DFT (r2SCAN) gives rhombohedral KZn4BiAs2 (R-3m) a ρ of 5.69 g cm⁻³, a formation energy ΔE_cp relative to the most competing phases of 47 meV atom⁻¹, an E_coh of 2.11 eV per atom and a density of states at the Fermi level of 0.127 per eV per atom. DFT (PBE) gives trigonal Cs3Lu2I9 (P-3m1) a ρ of 4.67 g cm⁻³, a formation energy ΔE_cp relative to the most competing phases of 27 meV atom⁻¹ and an E_coh of 3.05 eV per atom. As measured, Cs3Lu2I9 (phase not stated) has a density of 4.8 g/cm³ (Ce-doped). DFT (PBEsol) predicts that monoclinic Sr3MoO6 (P21/c) has a ρ of 5.23 g cm⁻³. DFT (r2SCAN) predicts that tetragonal U2OsIr5 (P4/mmm) has a ρ of 20.81 g cm⁻³, an E_coh of 7.44 eV per atom and a density of states at the Fermi level of 0.578 per eV per atom. r2SCAN+U gives tetragonal FeMoO(PO4) (P4122) a ρ of 4.52 g cm⁻³ and a formation energy ΔE_cp relative to the most competing phases of 8 meV atom⁻¹. r2SCAN+rVV10 predicts that orthorhombic lithium cuprate (Li2CuO2) (Immm) has a ρ of 3.78 g cm⁻³, a formation energy ΔE_cp relative to the most competing phases of -30 meV atom⁻¹ and an E_coh of 4.18 eV per atom. As measured, it has a density of 3.68 g/cm³ (single crystal, X-ray diffraction). DFT (r2SCAN) predicts that monoclinic SrCuOCl2 (C2/c) has a ρ of 3.25 g cm⁻³ and an E_coh of 4.00 eV per atom. r2SCAN+U predicts that hexagonal manganese hexafluorozirconate (MnZrF6) (P63/mmc) has a ρ of 3.09 g cm⁻³ and a formation energy ΔE_cp relative to the most competing phases of 49 meV atom⁻¹. Experimentally, MnZrF6 (cubic, ordered ReO3 type, Fm-3m) has a density of 3.177 g/cm³ (X-ray density). DFT (r2SCAN) predicts that monoclinic Na2TiO3 (C2/c) has a ρ of 3.69 g cm⁻³, a formation energy ΔE_cp relative to the most competing phases of 109 meV atom⁻¹ and an E_coh of 5.11 eV per atom. In the lab, Na2TiO3 (phase not stated) shows a density of 3.19 g/cm³. r2SCAN+rVV10 gives triclinic Na2Be(CO3)2 (P-1) a ρ of 2.45 g cm⁻³, a formation energy ΔE_cp relative to the most competing phases of 48 meV atom⁻¹ and an E_coh of 5.46 eV per atom. r2SCAN+rVV10 gives rhombohedral CaEuS2 (R-3m) a ρ of 4.44 g cm⁻³, a formation energy ΔE_cp relative to the most competing phases of 17 meV atom⁻¹, an E_coh of 5.16 eV per atom and a density of states at the Fermi level of 0.26 per eV per atom. DFT (r2SCAN) gives hexagonal Hf6PtAl2 (P-62m) a ρ of 12.09 g cm⁻³, a formation energy ΔE_cp relative to the most competing phases of -7 meV atom⁻¹, an E_coh of 6.19 eV per atom and a density of states at the Fermi level of 0.70 per eV per atom.